DFT results

r²SCAN-D4//ωB97X-D3(BJ) run on unimolecular gas-phase decomposition of Mo(CF₃)Cl₅ to MoCl₅ + CF₃ (remark: not checked against measurements) finished: bond dissociation energy D_0 = 0.51 eV
LC-ωPBE-D3(BJ)/SMD//B3LYP-D4 run on Ge–Ge bond scission in Ge(GeH₃)(OH)₂-GeH₃ (Ge cluster model) by aqueous HF₂⁻ in the presence of NH₄⁺, 3 additional explicit water molecules, 1 M preassociated etchant, direct pathway without adduct formation (remark: this method missed its lab check; the change with temperature is unreliable; ωB97M-V's barriers for Ge and SiGe are far above those from measured etch rates) finished: log10 of the Eyring rate constant per bond (s⁻¹) at 80 °C and 1 M preassociated etchant = -10.3
scalar-relativistic ωB97M-V run on single gas-phase pair of neutral Ne and V atoms, most stable electronic state found within the spin-unrestricted approach (remark: unlike r2SCAN's) finished: net number of unpaired spins at a separation of 1.3 Å = 3, net number of unpaired spins at a separation of 1.4 Å = 3, net number of unpaired spins at a separation of 1.5 Å = 3, net number of unpaired spins at a separation of 1.6 Å = 3, net number of unpaired spins at a separation of 1.8 Å = 3, net number of unpaired spins at a separation of 2 Å = 3
RPBE at r²SCAN's lattice run on wurtzite GaN, B_{Ga}–Hᵢ complex, charge +1, Cs symmetry, local vibrational mode: the 3rd highest of 13 finished: mode frequency (harmonic) = 952 cm⁻¹